We ran HSE06 on r2SCAN geometries on an H atom (neighbours Ga at 1.61 Å (which has 3 O), In at 2.33 Å (4 O); nearest O at 2.37 and 2.56 Å) at an O vacancy with one H 2.8 Å away (charge 0; as H on metal; the missing O was bonded to 1 In and 2 Ga; the metals nearest to the vacant site are Ga at 2.1 Å, In at 2.2 Å, Ga at 2.6 Å, In at 2.8 Å and Ga at 3.2 Å) in amorphous ternary oxide containing indium and gallium in a mole ratio of 1 to 5 (remark: not checked against measurements; a learned potential made the glass; this form is never the stable one in HSE06) and found that its isotropic ¹H hyperfine coupling is 23.2 MHz, its principal ¹H hyperfine value (smallest in size) is 20.2 MHz, its principal ¹H hyperfine value (middle in size) is 21.5 MHz and its principal ¹H hyperfine value (largest in size) is 27.8 MHz.